At the r²SCAN on HSE06 geometries level, Sn on Ga's site next to interstitial F in wurtzite GaN (space group P63mc) (charge +1, spin 1/2, about C1 symmetry, nucleus: N with 3 Ga at 1.89 to 1.95 Å and 1 F at 2.16 Å, with the most spin) shows a ¹⁴N NQCC of 3.86 MHz and a spin-up minus spin-down electron count in the atom's Voronoi cell of 0.791 electrons.
At the DD-PBE0 on HSE06 geometries level, the complex formed by a zirconium atom occupying an aluminum lattice site and a titanium atom occupying an aluminum lattice site in aluminum nitride AlN (charge -1, spin 1/2, about Cs symmetry, nucleus: N with 3 Al at 1.87 to 1.89 Å, 1 Ti at 2.09 Å and 1 Zr at 2.59 Å, 2.59 Å from the atom with the most spin) (remark: the ground state is unsure; the sign means little, as η is near 1) shows a ¹⁴N NQCC of 0.80 MHz.
At the PBEsol on HSE06 geometries level, the complex formed by a nitrogen monovacancy and a beryllium atom occupying a boron lattice site in hexagonal BN (at the measured lattice, charge +1, spin 1/2, about Cs symmetry, nucleus: N with 3 B at 1.38 to 1.48 Å, 1.38 Å from the atom with the most spin, mean of 2 alike, the higher in isotropic coupling's size of 2 such) (remark: this charge is never the stable one; the sign means little, as η is near 1) shows a ¹⁴N NQCC of 0.44 MHz.